First-principles data

| Crystal | Symmetry | Case | Method | Remark | l = 1 component of the spin population in the atom's PAW sphere [electrons] |
|---|---|---|---|---|---|
| beta-Si3N4 | P63/m | interstitial H next to interstitial O, charge 0, spin 1/2, about C1 symmetry, nucleus: N with 3 Si at 1.74 Å, 2.53 Å from the atom with the most spin | HSE06 | this charge is never the stable one | 0.037 |
| low quartz (silica) | - | N at the O position neighboring a Cu interstitial (N_O–Cu_i), charge +2, spin 1, about C1 symmetry, nucleus: O with 2 Si at 1.64 to 1.66 Å, 2.52 Å from the atom with the most spin | HSE06 | - | 0.045 |
| monoclinic hafnium oxide | - | Fe at the Hf position (FeHf), charge +2, spin 3, about C1 symmetry, nucleus: O with 3 Hf at 2.14 to 2.21 Å, 2.91 Å from the atom with the most spin | HSE06 | a lower, rearranged state exists | 0.636 |
| α-alumina | - | La at the Al position (LaAl), charge +2, spin 1, about C1 symmetry, nucleus: O with 3 Al at 1.88 to 2.00 Å and 1 O at 2.12 Å, with the most spin, mean of 2 alike | HSE06 | - | 0.469 |